* heavily doped GaAs (F-43m) with 3.12% substitution of As by C ([C] = 6.9×10²⁰ cm⁻³), periodic neutral impurities, r2SCAN lattice of the undoped host, spin-orbit coupling neglected: LAK on r²SCAN geometries (remark: not checked against measurements) free-hole count per dopant 1
* heavily doped InP (F-43m) with 3.7% substitution of P by Si ([Si] = 7.3×10²⁰ cm⁻³), periodic dopant array, charge state q = 0, cell fixed to the undoped r2SCAN+rVV10 lattice, no SOC: TASK on r²SCAN geometries (remark: not checked against measurements) free-hole count per dopant 1
* 3C-SiC (F-43m) with Ga on 6.25% of the Si sites (3.0×10²¹ cm⁻³), periodic array of neutral dopants, at the undoped r2SCAN lattice, no spin-orbit coupling: TASK on r²SCAN geometries (remark: not checked against measurements) free-hole count per dopant 1
* heavily doped InP (F-43m) with 3.12% substitution of In by Mg ([Mg] = 6.1×10²⁰ cm⁻³), periodic dopant array, charge state q = 0, cell fixed to the undoped r2SCAN+rVV10 lattice, no SOC: r2SCAN (remark: not checked against measurements) free-hole count per dopant 1
* B-substituted 4H-SiC (P63mc, 2.78% of Si atoms replaced, dopant density 1.3×10²¹ cm⁻³), neutral dopant in a periodic supercell, hexagonal site with 4 C neighbors, undoped r2SCAN lattice parameters, 3m site symmetry, without SOC: TASK on r²SCAN geometries (remark: not checked against measurements; another form is close in energy, and other methods may prefer it) free-hole count per dopant 1
* SiC (polytype 3C, space group F-43m, dopant B, C-site dopant occupancy 6.25%, concentration 3.0×10²¹ cm⁻³), periodic neutral impurities, r2SCAN lattice of the undoped host, spin-orbit coupling neglected: HSE06 on r²SCAN geometries (remark: not checked against measurements) free-hole count per dopant 1, theoretical energy gap of the pure host crystal 2.223 eV
* SiGe (F-43m) with Al on 6.25% of the Si sites (1.5×10²¹ cm⁻³), ordered alloy, periodic array of neutral dopants, at the undoped r2SCAN lattice, no spin-orbit coupling: TASK on r²SCAN geometries (remark: not checked against measurements) free-hole count per dopant 1
* heavily doped InP (F-43m) with 3.7% substitution of P by C ([C] = 7.3×10²⁰ cm⁻³), periodic dopant array, charge state q = 0, cell fixed to the undoped r2SCAN+rVV10 lattice, no SOC: TASK on r²SCAN geometries (remark: not checked against measurements) free-hole count per dopant 1